DFT results

crystal	symmetry	method	result
GdMn3V4O12	R-3	r2SCAN+U	mean Bader effective charge QB of Gd 2.16 e; mean Bader effective charge QB of Mn 1.73 e; mean Bader effective charge QB of V 2.01 e; mean Bader effective charge QB of O -1.28 e
VCrIr2	P4/mmm, #123	DFT (r2SCAN)	elastic constant C11 390 GPa; elastic constant C12 189 GPa; elastic constant C13 204 GPa; elastic constant C33 425 GPa; elastic constant C44 185 GPa; elastic constant C66 182 GPa
Mg2Zn3Ga3	Pmmm, #47	DFT (r2SCAN)	worst-axis ρ0λ 8.05 ×10⁻¹⁶ Ω m²
CaY2RhO6	P21/c, #14	DFT (r2SCAN)	Y 4d orbital occupancy per atom 1.2; band center ε_4d − E_VBM of occupied Y states -3.70 eV; Rh 4d orbital occupancy per atom 6.9; band center ε_4d − E_VBM of occupied Rh states -3.43 eV; O 2p orbital occupancy per atom 5.0; band center ε_2p − E_VBM of occupied O states -3.24 eV
Ni2Pd3Cu	P4/mmm, #123	DFT (r2SCAN)	mean Bader effective charge QB of Ni 0.29 e; mean Bader effective charge QB of Pd -0.27 e; mean Bader effective charge QB of Cu 0.23 e
MgPd4PtSb	P4/mmm, #123	DFT (r2SCAN)	imaginary part of the interband dielectric function at 3 eV 11; imaginary part of the interband dielectric function at 5 eV 5.1
Hf4Co	I4/m, #87	DFT (r2SCAN)	net spin moment 0.3 μB/atom
Mn6Ga2C	P4/mmm, #123	DFT (r2SCAN)	elastic constant C11 205 GPa; elastic constant C12 51.5 GPa; elastic constant C13 68.5 GPa; elastic constant C33 129 GPa; elastic constant C44 76.8 GPa; elastic constant C66 76.6 GPa
UB2O6	C2/c, #15	r2SCAN+rVV10	elastic constant C11 266 GPa; elastic constant C12 88.4 GPa; elastic constant C13 -15.2 GPa; elastic constant C22 282 GPa; elastic constant C23 -22.3 GPa; elastic constant C33 48.2 GPa
CaSO3	Ama2, #40	DFT (r2SCAN)	E above hull 142 meV per atom; cohesive energy (E_coh) 4.97 eV per atom; ρ 2.86 g/cm³
Ba9As4S15	R3m	r2SCAN+rVV10	mean Bader effective charge QB of Ba 1.49 e; mean Bader effective charge QB of As 0.79 e; mean Bader effective charge QB of S -1.11 e
La2Cu4SnGe3	P-4m2	DFT (r2SCAN)	ΔHf -0.5 eV per atom
Sc3Ti4	P63/m, #176	DFT (r2SCAN)	elastic constant C11 119 GPa; elastic constant C12 58.5 GPa; elastic constant C13 47.5 GPa; elastic constant C33 129 GPa; elastic constant C44 39.9 GPa
YAuGa	C2/m, #12	DFT (r2SCAN)	mean Bader effective charge QB of Y 1.76 e; mean Bader effective charge QB of Au -1.45 e; mean Bader effective charge QB of Ga -0.31 e
TaNbIr2Ge2	Pm, #6	DFT (r2SCAN)	elastic constant C44 104 GPa; elastic constant C55 104 GPa; elastic constant C66 62.7 GPa; elastic constant C15 0.0 GPa; elastic constant C25 0.0 GPa; elastic constant C35 0.0 GPa
SnTcF6	R-3, #148	r2SCAN shifted to the HSE06 gap	refractive index extrapolated to infinite wavelength 1.74; electronic part of the relative permittivity (εel) 3.02; real refractive index (589 nm) 1.78; optical birefringence (λ → ∞) 0.037; birefringence Δn at 589 nm 0.043; constringence 21